Crystal, Space group, Case, Theory, Remark, Result
SnLa₆P₂Se₃, P1̄, "neutral Se self-interstitial (Seᵢ), 36 atoms per supercell", hybrid DFT (HSE06), -, density of states within about 0.4 eV of the Fermi energy 0.290 states/eV per atom
BaSr3Pd, I4mm, -, BLYP, doubtful: it includes the strain energy of another functional's geometry, formation energy from the elements -0.40 eV/atom
Pt₂Ru₂Mo₂WTa, Cmmm, -, DFT (r2SCAN), -, crystallographic density Dx 15.80 g cm⁻³; average distance from each atom to its closest neighbor 2.757 Å; mean bond length at the W site for 12-fold coordination 2.764 Å; mean bond length at the Ta site for 12-fold coordination 2.785 Å
intermetallic Ca₂Ag₄ZnAl₃, P4̄m2, "Au replacing Ag (AuAg) (site 3 of 3), 1 in every 16 substituted", DFT-PBEsol, -, energy of substitution -1.04 eV